First-principles data

Calculations on Li2AgAsS4 (No. 121) with GGA-PBEsol yield a directionally averaged hole effective mass (harmonic mean) of 1.326 m_e, a modulus of rigidity (Hill average) of 13.74 GPa, an aggregate Young's modulus Y (VRH) of 37.12 GPa, a C11 of 58.65 GPa and a C12 of 41.94 GPa.
Calculations on Cs2SrMnI2Br4 (No. 139) with HSEsol yield a directionally averaged hole effective mass (harmonic mean) of 0.718 m_e, an ω_max(Γ) of the simulation cell of 173.7 cm^-1 and a maximum site-projected spin moment of 4.623 μ_B.
With GGA-PBEsol, we obtain for RbNaAuBi (No. 40) (remark: doubtful) a directionally averaged hole effective mass (harmonic mean) of 0.373 m_e.
Calculations on InScO3 (No. 74) with mTASK yield a directionally averaged hole effective mass (harmonic mean) of 1.240 m_e.
With SCAN+rVV10, we obtain for LiNiBr4 (No. 82) (remark: not the ground state; doubtful: it relaxed to a cell whose proportions differ from the given one's by over 8%) a directionally averaged hole effective mass (harmonic mean) of 1.038 m_e and a maximum site-projected spin moment of 1.683 μ_B.
Calculations on GaB3N4 (No. 8) with r2SCAN meta-GGA yield a directionally averaged hole effective mass (harmonic mean) of 0.826 m_e, a modulus of rigidity (Hill average) of 208.0 GPa, an aggregate Young's modulus Y (VRH) of 507.1 GPa, an ω_max(Γ) of the simulation cell of 1065 cm^-1, an enthalpy of mixing ΔH_mix from the P63mc end members GaN and BN of 332.1 meV atom⁻¹ and a VRH Poisson's ratio of 0.219.
Calculations on YScAg2S4 (No. 35) with DFT-LDA yield a directionally averaged hole effective mass (harmonic mean) of 0.554 m_e and an ω_max(Γ) of the simulation cell of 330.2 cm^-1.
Calculations on TiHf2O6 (P-31m) with r²SCAN+rVV10 yield a directionally averaged hole effective mass (harmonic mean) of 0.807 m_e.
With rVV10, we obtain for Zr2TiS5Se (No. 8) a directionally averaged hole effective mass (harmonic mean) of 0.631 m_e.
Calculations on Cd3STeSe (No. 8) with r2SCAN meta-GGA yield a directionally averaged hole effective mass (harmonic mean) of 0.253 m_e, a modulus of rigidity (Hill average) of 15.22 GPa, an aggregate Young's modulus Y (VRH) of 41.39 GPa, an ω_max(Γ) of the simulation cell of 265.6 cm^-1, an enthalpy of mixing ΔH_mix from the P3m1 end members Cd3STe2 and Cd3SSe2 of 4.258 meV atom⁻¹ and a VRH Poisson's ratio of 0.359.
With GGA-PBEsol, we obtain for ScRhZn4 (F-43m) a directionally averaged hole effective mass (harmonic mean) of 0.153 m_e, a modulus of rigidity (Hill average) of 85.19 GPa, an aggregate Young's modulus Y (VRH) of 211.4 GPa, a C11 of 253.4 GPa and a C12 of 77.37 GPa.
With rVV10, we obtain for MgGeO2 (No. 186) (remark: doubtful) a directionally averaged hole effective mass (harmonic mean) of 1.254 m_e.
Calculations on CaTa2O6 (No. 12) with HSE06 hybrid DFT (remark: doubtful) yield a directionally averaged hole effective mass (harmonic mean) of 1.403 m_e.
Calculations on LiZrIrSn (No. 216) with r²SCAN+D3(BJ) yield a directionally averaged hole effective mass (harmonic mean) of 0.632 m_e.
Calculations on Mg3Sc2O6 (No. 160) with GAM yield a directionally averaged hole effective mass (harmonic mean) of 1.408 m_e.
Calculations on LiGaGeSeS3 (No. 1) with GGA-PBEsol (remark: doubtful) yield a directionally averaged hole effective mass (harmonic mean) of 0.677 m_e.
Calculations on CaPbSe2 (No. 166) with DFT-LDA yield a directionally averaged hole effective mass (harmonic mean) of 0.278 m_e.
Calculations on H2HgF4 (No. 12) with r²SCAN+D3(BJ) (remark: doubtful) yield a directionally averaged hole effective mass (harmonic mean) of 3.859 m_e.
With r²SCAN+SOC, we obtain for Rb4Br2IClF4 (No. 38) (remark: doubtful) a directionally averaged hole effective mass (harmonic mean) of 2.460 m_e.
With r²SCAN+D3(BJ), we obtain for Bi3AsS2Se4 (No. 8) a directionally averaged hole effective mass (harmonic mean) of 0.930 m_e.
Calculations on LaLuTa2O8 (C2) with DFT-LDA yield a directionally averaged hole effective mass (harmonic mean) of 1.904 m_e.
Calculations on MgP2O6 (No. 12) with optB88-vdW yield a directionally averaged hole effective mass (harmonic mean) of 2.102 m_e.
Calculations on FrLiCdTeSe (No. 20) with r2SCAN meta-GGA yield a directionally averaged hole effective mass (harmonic mean) of 0.553 m_e.
With r²SCAN+SOC, we obtain for Cu2MgSiSeTe3 (No. 8) a directionally averaged hole effective mass (harmonic mean) of 0.272 m_e.
With DFT-LDA, we obtain for LiBeP (No. 166) a directionally averaged hole effective mass (harmonic mean) of 0.327 m_e.
Calculations on MgSnF6 (No. 225) with DFT-LDA (remark: doubtful) yield a directionally averaged hole effective mass (harmonic mean) of 2.696 m_e.
Calculations on MgCd2Zn3Se6 (No. 156) with r²SCAN+D3(BJ)-ATM yield a directionally averaged hole effective mass (harmonic mean) of 0.419 m_e.
With r2SCAN meta-GGA, we obtain for BaSr2In3Sn3H3 (No. 146) a directionally averaged hole effective mass (harmonic mean) of 0.089 m_e, an ω_max(Γ) of the simulation cell of 1120 cm^-1 and an enthalpy of mixing ΔH_mix from the P3m1 end members BaInSnH and SrInSnH of 0.502 meV atom⁻¹.
Calculations on LiHfRhSn (No. 216) with DFT-LDA (remark: doubtful) yield a directionally averaged hole effective mass (harmonic mean) of 0.639 m_e.
With r2SCAN meta-GGA, we obtain for Cs2Be2Br5Cl (Cm) a directionally averaged hole effective mass (harmonic mean) of 1.880 m_e, an ω_max(Γ) of the simulation cell of 540.1 cm^-1 and an enthalpy of mixing ΔH_mix from the Cmc21 end members CsBeCl3 and CsBeBr3 of 0.538 meV atom⁻¹.
With r2SCAN meta-GGA, we obtain for MgCdZnO3 (No. 8) (remark: doubtful) a directionally averaged hole effective mass (harmonic mean) of 0.722 m_e.
Calculations on HgSbOSe (No. 5) with TM yield a directionally averaged hole effective mass (harmonic mean) of 0.589 m_e.